First-principles data

gaseous Mg(OEt)2, name: diethoxomagnesium | ωB97M-V//ωB97X-D3(BJ) (remark: not checked against measurements) | VIE 9.39 eV | adiabatic ionisation energy 8.96 eV | electron affinity (adiabatic) 0.28 eV | VDE of the anion 1.10 eV
tungstenite (WS2) [No. 194], N on the S site | r2SCAN+rVV10 with HSE06 band edges (remark: this method missed its lab check) | most positive stable charge state 0.00 e | minimum stable charge state -1 e
bare Mo(110) slab, tricarbonyl(cycloheptatriene)molybdenum adsorbed on a full inhibitor layer of pyridine (bound by pyridine → C5H4N* + ½ H2; 4.6 per nm²), 1.54 nm² cell, gas at 10 Pa | transition-state theory on rev-vdW-DF2//r2SCAN+rVV10 (remark: not checked against measurements; with estimated vibrations) | lg θ_eq for molecular adsorption at 250 °C, with no reactions considered -9.7
dissociative ionization of gas-phase LaCl3(NH3) by electron impact to give LaCl2(NH3)⁺ + Cl + 2e⁻ | r2SCAN-D4//ωB97X-D3(BJ) (remark: not checked against measurements) | 0 K thermochemical limit for the reaction 10.70 eV
CH2CHC* → CHCHC* + H* on Rh(211) | harmonic transition-state theory on r2SCAN+rVV10//rev-vdW-DF2 (remark: the same calculation in rev-vdW-DF2 missed its lab check on barriers; the slab's lower magnetic state isn't used) | log10 k_fwd (s⁻¹) at 200 °C 10.7 | log10 k_fwd (s⁻¹) at 300 °C 11.1 | log10 k_fwd (s⁻¹) at 400 °C 11.4 | log10 of the backward rate constant in site⁻¹ s⁻¹ at 300 °C and unit coverages 7.2
zincblende GaP, P vacancy defect paired with a Ga vacancy defect, charge +1, spin 1/2, about Cs symmetry, nucleus: Ga with 4 P at 2.34 to 2.41 Å, 5.77 Å from the atom with the most spin, mean of 2 alike | r2SCAN on HSE06 geometries | N↑ − N↓ in the atom's Voronoi cell 0.016 electrons
interstitial H in amorphous In-Zn oxide (In:Zn = 1:5) | HISS (remark: a learned potential made the glass; not checked against measurements; leaves out levels buried in the valence band; some of its traps are shallow in r2SCAN, and may ionise in a larger cell) | standard deviation over sites of the filled Kohn-Sham defect level (charge -1, as a hydroxyl beside two trapped electrons) 0.46 eV
amorphous Si3N4 with 4.3 NH2 and 4.3 NH per nm², reaction [C5H7O2]* + Hf(MeCp)2Me(OMe) → Me* + [C5H7O2]Hf(MeCp)2(OMe) (Hf(MeCp)2Me(OMe) = methoxo(methyl)bis(methylcyclopentadienyl)hafnium) at a full inhibitor layer of acetylacetone (enol) (bound by Hacac + NH2* → C5H7O2* + NH3; 3.4 per nm²), less one molecule per cell,, 1.16 nm² cell, gas at 10 Pa | transition-state theory on rev-vdW-DF2//r2SCAN+rVV10 (remark: not checked against measurements; a higher saddle may lie on the way; an unconfirmed saddle; its edge-sharing tetrahedra may be unusually reactive; one patch of a glass that a learned potential made; the slab has a lower form; with estimated vibrations) | log10 of the surface reaction rate constant relative to the adsorbed state, k in s⁻¹, T = 250 °C -22.9
ZrHfO4 [No. 7], interstitial H atom paired with F on the O site, polar orthorhombic phase, Hf and Zr in alternate (001) planes, charge +1, spin 1/2, on the O site with 1 Hf and 2 Zr at a mean 2.11 Å, about C1 symmetry, nucleus: Zr with 7 O at 2.07 to 2.21 Å, 3.34 Å from the atom with the most spin | HSE06 (remark: this charge is never the stable one) | N↑ − N↓ in the atom's Voronoi cell 0.078 electrons | s contribution to the site's PAW-sphere spin magnetisation 0.006 electrons | d-orbital spin population in the atom's PAW sphere 0.055 electrons
BaTiO3 perovskite, (001) film at -2% biaxial strain, space group P4mm, pseudocubic axes a ≤ b, single domain at 0 K and fixed strain | r2SCAN+rVV10 with PBEsol's Born charges and ε∞ (remark: this method missed its lab check; the cell is polar, so this may be a frozen ferroelectric's response) | large-signal ε_r (E ⊥ film plane, ±1 MV/cm) 21.2 | field-induced polarization perpendicular to the film at 1 MV/cm, for the stiffer field polarity 1.75 μC cm⁻² | out-of-plane energy storage density at 1 MV/cm (stiffer polarity) 0.87 J/cm³
aminated m-HfO2(001) with 3.8 bridging NH2/nm² and 3.8 bridging OH/nm², C atom (bonded to 2 O and C, and to N of the surface) of intact adsorbed acetic acid, coverage 0.95 per nm² | r2SCAN on r2SCAN+rVV10 geometries (remark: the surface is metastable, as it has a lower form; at best metastable, as a reacted form is lower; a bond of the surface opens) | Bader effective charge of carbon in the ground state 1.45 e | Bader charge on core-ionised C, counting the hole's positive charge 0.28 e | screening electrons gained by the adsorbate with the core hole (Bader count, which overstates charge transfer) 0.67
4H-SiC, interstitial H atom paired with P on the Si site, on the quasi-cubic site of Si, net spin 0 μB at charge +2 and 1 μB at charge +1, in a metastable form at charge +1 | HSE06 (remark: one charge is never the lowest (negative U); it has rearranged away from the named sites; the pair isn't bound at some charges; from an extrapolated curve; such values missed their lab check) | structural relaxation energy of the q = +1 state from the atomic positions of the q = +2 state 0.86 eV